Task: estimate the MACE-MPA-0 (machine-learned potential) result for MoPt5 (P-62m, no. 189).
Answer: lowest optical phonon frequency at Γ (imaginary shown as negative) 72.45 cm⁻¹

Q: What does PET-MAD-S 1.6 (machine-learned potential) give for Sc3B2N5 (I-4m2, no. 119)?
A: The lowest optical phonon frequency at Γ (imaginary shown as negative) is -138.6 cm⁻¹.

Q: What does SevenNet-0 (machine-learned potential) give for KIrSe2 (P-3m1, no. 164)?
A: The lowest optical phonon frequency at Γ (imaginary shown as negative) is 76.94 cm⁻¹.

Q: What does PBEsol give for USn (P4/mmm)?
A: The lowest optical phonon frequency at Γ (imaginary shown as negative) is 87.85 cm⁻¹.

Q: What does PBEsol give for Ti2FeN (P63/mmc, no. 194)?
A: The lowest optical phonon frequency at Γ (imaginary shown as negative) is 44.40 cm⁻¹.

Task: estimate the PET-MAD-S 1.6 (machine-learned potential) result for Ta2NbMo5 (I4/mmm, no. 139).
Answer: lowest optical phonon frequency at Γ (imaginary shown as negative) 111.2 cm⁻¹

Task: estimate the MACE-MPA-0 (machine-learned potential) result for Cu2GeSe3 (Cm, no. 8).
Answer: lowest optical phonon frequency at Γ (imaginary shown as negative) 43.18 cm⁻¹

Task: estimate the PBEsol result for ZrHg2Sb (I-4m2).
Answer: lowest optical phonon frequency at Γ (imaginary shown as negative) 50.83 cm⁻¹

Q: What does PET-MAD-S 1.6 (machine-learned potential) give for TiNbRh6Tl4 (Cmmm, no. 65)?
A: The lowest optical phonon frequency at Γ (imaginary shown as negative) is 48.93 cm⁻¹.

Task: estimate the r2SCAN result for NbS2 (I41/a, no. 88).
Answer: lowest optical phonon frequency at Γ (imaginary shown as negative) 53.89 cm⁻¹

Q: What does rVV10 give for CBr4N2S3 (Pna21, no. 33) (at 3 GPa)?
A: The lowest optical phonon frequency at Γ (imaginary shown as negative) is 38.05 cm⁻¹.

Task: estimate the WC result for Rb2AgAuH6 (I4/mmm, no. 139).
Answer: lowest optical phonon frequency at Γ (imaginary shown as negative) 50.19 cm⁻¹

Task: estimate the PET-OMat-S (machine-learned potential) result for Cd2InTaO6 (R3).
Answer: lowest optical phonon frequency at Γ (imaginary shown as negative) 63.86 cm⁻¹

Task: estimate the PET-OMat-S (machine-learned potential) result for LuFeZn4 (F-43m, no. 216).
Answer: lowest optical phonon frequency at Γ (imaginary shown as negative) 90.17 cm⁻¹

Q: What does PBEsol give for Cd4MgSTe4 (R3m)?
A: The lowest optical phonon frequency at Γ (imaginary shown as negative) is 20.59 cm⁻¹.

Task: estimate the r²SCAN+D3(BJ) result for C2H8N4O3 (P21/c) (at 1 GPa).
Answer: lowest optical phonon frequency at Γ (imaginary shown as negative) 58.22 cm⁻¹